Calculated properties

Within PET-OMat-S+D3(BJ) (machine-learned potential), Sb substituting for Se in Ga2SeS (space group P-6m2) (1 in 8) is found to have a substitution energy of 2.0 eV.
Within DFT (r2SCAN), P replacing Se (P_Se) in HfSn2S5Se (space group No. 156) (1 in 4) (remark: doubtful: it includes the strain energy of another functional's geometry) is found to have a substitution energy of 2.0 eV.
Within DFT-PBE, Sn replacing Ti (Sn_Ti) in ordered Hf0.5Ti0.5N (space group No. 187) (1 in 9) (remark: doubtful: it includes the strain energy of another functional's geometry) is found to have a substitution energy of 7.4 eV.
Si replacing Al (Si_Al) in Ga2AlAsSb2 (space group No. 44) (1 in 5) was studied in MS2 (remark: doubtful: it includes the strain energy of another functional's geometry), where its substitution energy equals 2.0 eV.